First-principles data

Compound & Space group & Case & Theory & Wavenumber of the lowest-lying optical phonon at the Brillouin zone centre (negative if imaginary) [1/cm] \\
\hline
AlGaLu$_2$O$_6$ & R3, #146 & using the In$_2$GaAlO$_6$ cell parameters & MACE-MPA-0 (machine-learned potential) & 127.1 \\